{"compound": "Cs₂TlSb", "space_group": "Imm2, #44", "system": "Si replacing Sb (Si_Sb), 1 in 9", "method": "PBEsol", "ΔE_sub [eV]": 1.74}
{"compound": "Sc₃CAs", "space_group": "Cmcm, #63", "system": "(100) surface, 3.5 Å film", "method": "PBEsol", "surface formation energy [J/m^2]": 1.47}
{"compound": "Mo₂Zn", "space_group": "P3̄m1, #164", "method": "PET-MAD-S 1.6 (machine-learned potential)", "wavenumber of the lowest-lying optical phonon at the Brillouin zone centre (negative if imaginary) [cm-1]": 114.7}
{"compound": "CrIr5", "space_group": "P-62m", "method": "PBEsol", "C33 [GPa]": 702.1, "C44 [GPa]": 130.7, "VRH Poisson's ratio": 0.295, "longitudinal wave velocity of the polycrystalline aggregate [km/s]": 5.440, "polycrystalline transverse sound velocity [km/s]": 2.933, "Debye temperature from elastic constants [K]": 408.3}
{"compound": "BaIrGa₂", "space_group": "P6₃/mmc, #194", "system": "(101̄0) surface, 3.7 Å film", "method": "r2SCAN+D3(BJ)-ATM+SOC", "remark": "doubtful", "E_vac − E_F [eV]": 3.18}
{"compound": "SrYAgSe₃", "space_group": "C2/m, #12", "system": "neutral Se interstitial (Seᵢ), 36-atom cell, from the pure elements", "method": "r2SCAN", "defect formation energy [eV]": 0.45}
{"compound": "SiC", "space_group": "P3m1, #156", "system": "Ni replacing Si (Ni_Si) (site 5 of 5), 1 in 35", "method": "HSE06", "calculated ε(lowest unoccupied) − ε(highest occupied) [eV]": 0.000, "total magnetic moment per cell [μ_B]": 2, "largest single-site spin moment (m_max) [μ_B]": 1.342}
{"compound": "Ba₂AuCuAs₂", "space_group": "P6̄m2, #187", "system": "(112̄0) surface, 6.6 Å film", "method": "r2SCAN+D3(BJ)-ATM+SOC", "EA [eV]": 3.27}
{"compound": "In₅Sb₃S₃", "space_group": "Pmm2, #25", "method": "r2SCAN", "atomic volume [Å^3/atom]": 33.3}
{"compound": "CrNi₇", "space_group": "P4/mmm, #123", "system": "neutral Ni vacancy (V_Ni) (site 3 of 3), 32-atom cell", "method": "r2SCAN", "remark": "doubtful", "total magnetic moment per cell [μ_B]": 27.02}
{"compound": "antifluorite Li₂S", "space_group": "Fm3̄m, #225", "system": "(110) surface, 22.1 Å film", "method": "HSE06@PBE", "EA [eV]": 1.71}
{"compound": "Y₆PdCu₅", "space_group": "Cmmm, #65", "system": "(010) surface, 21.8 Å film", "method": "PET-OMAD-S (machine-learned potential)", "surface formation energy [J/m^2]": 1.01}
{"compound": "Sr₂AuAg₃Al₄", "space_group": "C222, #21", "system": "Sn replacing Al (Sn_Al) (site 2 of 3), 1 in 12", "method": "mBEEF", "remark": "doubtful: it includes the strain energy of another functional's geometry", "ΔE_sub [eV]": -0.33}
{"compound": "CdSe", "space_group": "R3m, #160", "system": "neutral Cd vacancy (V_Cd) (site 3 of 3), 24-atom cell, Se-rich", "method": "BLYP+D3(BJ)", "remark": "doubtful: it includes the strain energy of another functional's geometry", "defect formation energy [eV]": 2.26}
{"compound": "WIr₅Al₄", "space_group": "P4/mmm, #123", "method": "HSE06", "density of states N(E) averaged over approximately E_F ± 0.2 eV [states/eV per atom]": 0.127}
{"compound": "Ta₃In", "system": "slab model of the (110) surface, about 7 Å thick, with Pb for the outermost In", "method": "PBEsol", "mean nearest-neighbor separation [angstrom]": 2.794, "separation of the outermost nuclei along the surface normal [angstrom]": 5.913, "d_NN between a substituted site and the rest of the film [angstrom]": 3.050}
{"compound": "K₂AgVSe₄", "space_group": "Fddd, #70", "system": "(100) surface, 4.4 Å film", "method": "HSE06", "calculated bandgap energy [eV]": 1.31}
{"compound": "Ca3Pt8In", "space_group": "R3m", "system": "Zn substituting for In, 1 in 4", "method": "PBEsol", "ΔE_sub [eV]": 0.59}
{"compound": "W3Mo4", "space_group": "C2/m", "system": "(110) surface, 8.6 Å film", "method": "MACE-MPA-0 (machine-learned potential)", "surface formation energy [J/m^2]": 3.19}
{"compound": "Ca₂Pd₆Sb₃", "space_group": "P6̄2m, #189", "method": "PBEsol", "wavenumber of the lowest-lying optical phonon at the Brillouin zone centre (negative if imaginary) [cm-1]": 64.29}
{"compound": "BaZnP", "space_group": "C2/m, #12", "system": "(100) surface, 11.4 Å film", "method": "BEEF-vdW", "VBM depth below vacuum [eV]": 3.37}
{"compound": "KLiCd3O4", "space_group": "Cm", "method": "HSE06", "length of lattice vector a [angstrom]": 11.85, "b-axis length [angstrom]": 3.615, "unit-cell parameter c [angstrom]": 8.636}
{"compound": "Sr₂Pd₃CuSb₄", "space_group": "P4̄m2, #115", "method": "LDA", "density of states N(E) averaged over approximately E_F ± 0.4 eV [states/eV per atom]": 0.398}
{"compound": "Ca₃Ni₇Zn₂", "space_group": "C2/m, #12", "system": "Cu replacing Zn (Cu_Zn), 1 in 6", "method": "PBEsol", "ΔE_sub [eV]": 0.44}
{"compound": "La₃Bi₂Te", "space_group": "P3̄m1, #164", "system": "(112̄0) surface, 9.2 Å film", "method": "MS0", "density of states N(E) averaged over approximately E_F ± 0.2 eV [states/eV per atom]": 0.469}
{"compound": "RbCaCO₃F", "space_group": "P6̄m2, #187", "system": "(112̄0) surface, 7.7 Å film", "method": "HSE06", "EA [eV]": 1.40}
{"compound": "CdHgTe₂", "space_group": "P3m1, #156", "system": "Al replacing Cd (Al_Cd) (site 3 of 3), 1 in 9", "method": "HSE06", "calculated largest spacing between adjacent energy levels near the Fermi level [eV]": 0.401, "calculated ε(lowest unoccupied) − ε(highest occupied) [eV]": 0.000}
{"compound": "CaPd₄P₂", "space_group": "P4₂/mnm, #136", "system": "(001) surface, 7.4 Å film", "method": "rev-vdW-DF2", "remark": "doubtful: it includes the strain energy of another functional's geometry", "surface formation energy [J/m^2]": 1.50}
{"compound": "BaCdS₂", "space_group": "Pnma, #62", "system": "neutral Cd vacancy (V_Cd), 32-atom cell", "method": "PBEsol", "remark": "doubtful", "total magnetic moment per cell [μ_B]": 0.426, "largest single-site spin moment (m_max) [μ_B]": 0.064}
{"compound": "MgCd₇SSe₇", "space_group": "P3m1, #156", "system": "Al replacing Cd (Al_Cd) (site 6 of 7), 1 in 21", "method": "r2SCAN", "ΔE_sub [eV]": 0.48}
{"compound": "InAlS₂", "space_group": "C2/m, #12", "method": "PBEsol", "wavenumber of the lowest-lying optical phonon at the Brillouin zone centre (negative if imaginary) [cm-1]": 44.79}
{"compound": "Hf₃NbN₄", "space_group": "R3̄m, #166", "system": "(112̄0) surface, 4.7 Å film", "method": "r2SCAN+rVV10", "E_vac − E_F [eV]": 3.74}